Computed values

| Compound | System | Theory | Remark | Result |
|---|---|---|---|---|
| a bilayer of WSSe (S-W-Se from the bottom) sliding from AbA BaB to AbA CbC stacking | sites lettered from the bottom, anions in capitals | optB86b-vdW | not checked against measurements; sensitive to the choice of valence shells | interlayer binding energy (in AbA BaB stacking) 25.27 meV/Å²; sliding barrier (out of AbA BaB stacking) 25.16 meV per unit cell; sliding barrier per area (out of AbA BaB stacking) 2.783 meV/Å²; sliding barrier (out of AbA CbC stacking) 3.99 meV per unit cell; peak interlayer shear stress (out of AbA BaB stacking) 595 MPa |
| 3-monolayer-thick WSe2 film stacked AbA/BcB/AbA | registry given bottom first, anions in caps | LDA | not checked against measurements; the LDA lacks long-range dispersion | interlayer binding energy (per interface) 12.50 meV/Å² |
| a 3-layer stack of GaSe in AbbA CaaC AccA stacking | sites lettered from the bottom, anions in capitals | LDA | not checked against measurements; the LDA lacks long-range dispersion | interlayer binding energy (per interface) 8.85 meV/Å² |
| AbA-BcB-AbA-stacked WSe2/MoSe2/WSe2 heterotrilayer | anion positions in capital letters, lowest plane first, strained to remove the lattice mismatch | LDA | not checked against measurements; the LDA lacks long-range dispersion | interlayer binding energy (per interface) 12.89 meV/Å² |